First-principles data

m-HfO$_{2}$, Cu$_\text{Hf}$, charge -3, atom: Hf with 7 O at 1.95 to 2.32 Å, 3.4 Å from the defect; HSE06 ΔSCF on r2SCAN geometries (remark: such values missed their lab check, which had only other elements; the frozen core may make Hf's shifts 10 to 20% too large); Hf 4f binding energy shift with respect to the pristine bulk -0.99 eV
HfO$_{2}$ (monoclinic, (001) orientation) on SiO$_{2}$ (amorphous), Hf atom (bonded to 6 O at 2.03 to 2.25 Å and 1 H at 2.04 Å; bonded to the added H; 1.0 Å into the monoclinic HfO2 from the interface) at an O vacancy with added 2 H (charge 0; 0.3 Å into the amorphous SiO2 from the interface) in a stack; PBEsol ΔSCF on HSE06 geometries (remark: atoms' shifts narrowly missed their lab check; one small model of the interface; atoms move off their sites; the frozen core made Hf's shifts 21% too large in test molecules); Hf 4f core-level shift relative to the mean binding energy inside the defect-free monoclinic HfO$_{2}$ 0.14 eV; Hf 4f binding energy shift due to initial-state effects, taking as reference the mean line inside the defect-free monoclinic HfO$_{2}$ layer 0.07 eV; final-state (screening) contribution to the Hf 4f binding-energy shift with respect to the mean peak position inside the monoclinic HfO$_{2}$ without the defect 0.07 eV